DFT results

compound & symmetry & method & result \\
\hline
KBa2MnCl8 & P-1, #2 & r²SCAN+U+rVV10 & number of 3p electrons per chlorine atom in filled states 5.7; VBM-referenced center of mass of the occupied Cl 3p partial DOS -1.74 eV \\
Y4PSe3 & Cmmm, #65 & r2SCAN & ρλ product along the least favorable axis 25.4 ×10⁻¹⁶ Ω m² \\